Simulation summary

α-cristobalite SiO2(101) with 4.9 single silanols per nm², band of the O-H stretch of weakly hydrogen-bonded OH bonded to Si (the lower in wavenumber of 2 such; one mode per cell) at the reacting site before the step O-SiMe3* + SiCl4 → O-SiCl3* + SiMe3Cl (earlier: SiMe3(NMe2) binds at O-H and loses NMe2 as HNMe2), 1.6 nm² cell by rev-vdW-DF2 (remark: such values missed their lab check in r2SCAN+rVV10) → harmonic wavenumber 3542 cm-1